1. NiTaO4 (#109): DFT-r2SCAN magnetic moment 0.2 μB/atom
2. BaCrP2O7 (#2): DFT-PBEsol magnetic moment 0.4 μB/atom